Simulation summary

crystal & space group & system & method & remark & result \\
\hline
gas-phase oxidative addition Ru(chd)(CO)2 + GeH4 → RuH(GeH3)(chd)(CO)2 & - & chd: 1,3-cyclohexadiene & collision theory for hard spheres 5 Å across & not checked against measurements; no saddle was found, and the real rate may be far lower; may be far slower at low pressure & decadic logarithm of an upper limit on the reaction rate constant in cm³ per molecule per second at 100 °C in the high-pressure limit -9.5; decadic logarithm of an upper limit on the reaction rate constant in cm³ per molecule per second at 200 °C in the high-pressure limit -9.5; decadic logarithm of an upper limit on the reaction rate constant in cm³ per molecule per second at 300 °C in the high-pressure limit -9.4; decadic logarithm of an upper limit on the reaction rate constant in cm³ per molecule per second at 400 °C in the high-pressure limit -9.4 \\
corundum (aluminum(III) oxide) & - & Cu_i–Ga_Al pair, charge +3, spin 1, about C1 symmetry, nucleus: O with 4 Al at 1.91 to 2.13 Å and 1 Cu at 1.92 Å, 1.92 Å from the atom with the most spin & HSE06 & - & smallest-magnitude principal value of the ¹⁷O hyperfine tensor -3.85 MHz; principal component of A(¹⁷O) with the second-largest magnitude -3.92 MHz; principal component of A(¹⁷O) with the largest absolute value -48.1 MHz; core contribution to the ¹⁷O Fermi contact term 11.6 MHz \\
GeO2 with an amorphous structure & - & one N2 molecule, at one cell's lowest site, centred 2.77 Å from the nearest atom of the undisturbed glass, closest contact N to O 2.85 Å & PBE0-D3(BJ) on r²SCAN+rVV10 geometries & not checked against measurements; a learned potential made the glass & energy of solution from the gas phase (negative if energetically favourable) -0.17 eV \\
w-aluminium nitride & - & Al_i defect, net spin 1 μB at charge +2 and 0 μB at charge +1 & DD-r²SCAN & one charge is never the lowest (negative U); such values missed their lab check & 0 K emission peak width (FWHM) for capture of a CBM electron by the +2 charge state 0.46 eV; photoluminescence linewidth at 0 K for recombination of a valence-band hole with the defect in charge state +1 0.51 eV \\
glassy Ga2O3 & - & O atom (bonded to 4 Ga; to 3 Ga without the defect; 2.60 Å from the defect) at an O vacancy holding two H (charge +2; as one H on metal and a hydroxyl; the missing O was bonded to 3 Ga; nearest metals Ga at 1.8 Å, Ga at 1.8 Å, Ga at 2.3 Å, Ga at 2.9 Å and Ga at 3.3 Å) & HSE06 on r²SCAN geometries & such values missed their lab check; a learned potential made the glass & electric quadrupole coupling constant C_Q of the O-17 nucleus -3.84 MHz \\
monoclinic hafnium(IV) oxide & P21/c & v_O–Sr_Hf pair, charge -1, spin 1/2, on the O site with 3 Hf at a mean 2.08 Å, about C1 symmetry, nucleus: Hf with 6 O at 1.98 to 2.24 Å, 3.56 Å from the atom with the most spin & PBEsol on HSE06 geometries & - & ∫(ρ↑ − ρ↓) dV over the atom's Voronoi cell 0.216 electrons \\
a-GaZnO (Ga:Zn = 2:1) & - & mean spectrum of 8 random O atoms, defect-free, quenched sample 7, 1 eV broadening, energy scale calibrated to ZnO's measured peak & LAK with a full core hole on r²SCAN geometries & not checked against measurements; a learned potential made the glass & O K-edge peak absorption cross section (single peak) 1.06 Mb \\
aqueous reaction of water with the HfO2 model cluster Hf(OH)3-OHf(OH)3 that breaks the Hf–O bond & - & 4 further explicit waters, in pure water, hydrolysis & ωB97M-V/C-PCM//B3LYP-D4 & this method missed its lab check; the change with temperature is unreliable; the metal has fewer neighbors than in many solids, so may react far more easily than its film; the metal may hold too few waters; ωB97M-V's barriers on metals are below measured ones; forms with a further bridge, which can be much lower, were left out & base-10 logarithm of the per-bond Eyring rate (s⁻¹) in neat water at 80 °C 4.0; base-10 logarithm of the per-bond Eyring rate (s⁻¹) in neat water at 160 °C 5.6 \\